Simulation summary

crystal	space group	theory	remark	formation energy [eV per atom]	lab value
In2PtSc3	P4/mmm, #123	MACE-MPA-0 (machine-learned potential)	-	-0.71	-
Be2RbF5	C2, #5	r2SCAN+D4	-	-3.45	-
iron hemiboride (Fe2B)	C2/m, #12	WC	doubtful: it includes the strain energy of another functional's geometry	-0.32	Fe2B (I4/mcm): formation enthalpy -17 kcal/mol (298 K)
IrCsO2	P-3m1, #164	DFT (r2SCAN)	-	-0.84	-
Ag3Zn3Au2La4	Fmm2, #42	vdW-DF-cx	doubtful: it includes the strain energy of another functional's geometry	-0.48	-
Na3F2Cl	P-3m1, #164	MS1	-	-2.42	-
CuY3	P4/mmm, #123	MS2	-	-0.07	-
Cu3WAs2	P-4m2	MS-B86bl	-	0.10	-
PbThCs2S4	P2/m, #10	MS0	-	-1.49	-
AuNaS2	P4/mbm, #127	DFT-PBEsol	-	-0.49	-
Zn2Ti3Ge	P4/mmm, #123	DFT (LDA)	-	-0.33	-
BaMg2O3	Immm	DFT (LDA)	-	-2.94	-